r2SCAN meta-GGA predicts that an O atom (bonded to 4 In; 2.96 Å from the defect) at interstitial H (charge -1; as H on metal; nearest metals Ga at 1.6 Å, In at 2.3 Å, Zn at 2.7 Å, In at 2.8 Å and In at 3.3 Å) in amorphous oxide with a metal composition of In:Ga:Zn = 3:2:1 (remark: not checked against measurements; a learned potential made the glass; usually not the lowest form at this charge; without the cell's charged background, about 0.2 eV higher per unit of positive charge; with the core hole its sign may differ) has an O 1s XPS binding energy shift (initial-state approximation) referenced to the mean of all O sites in the defect-free film of -0.20 eV and a change in the atom's initial-state O 1s binding energy on introducing the defect of -0.10 eV.
RPBE on rescaled r2SCAN geometries predicts that a single O atom inserted into amorphous Ti$_{35}$Si$_{22}$N$_{43}$ (mean over sampled cells, zero-point vibrations neglected) (remark: not checked against measurements; a most stable site has a host atom moved to another place, and a lower one may have been missed; a site's energy may be too low, if the glass itself settled; a cell of the glass isn't fully settled; the settled glass's own saddles weren't calculated, which makes the barrier unsure; for H in metallic glasses such barriers are mostly above the measured ones; a learned potential made the glass) has an activation energy for diffusion Q$_{d}$ of 2.29 eV.
harmonic transition-state theory on RPBE//rev-vdW-DF2 gives HCOOH* → CHOH* + O* on Rh(111) already carrying 3.0 × 10¹⁴ CH$_{2}$CHCH$_{2}$/cm² (cell cross-section 1.01 nm^2) (remark: the reactant is unbound in this method, so this means little) a log10 of the forward rate constant in s⁻¹ at 200 °C of -0.9, a log10 of the forward rate constant in s⁻¹ at 300 °C of 1.4 and a log10 of the forward rate constant in s⁻¹ at 400 °C of 3.0.
transition-state theory on RPBE with r2SCAN+rVV10's prefactor gives an individual Cl atom on the (110) surface of Ag (remark: the same calculation in r2SCAN+rVV10 missed its lab check on barriers; only a scale, as the barrier is under 3 kT) a k$_{hop}$,2 per path, second-easiest direction (T = 400 °C) of 1.4e+10 s⁻¹.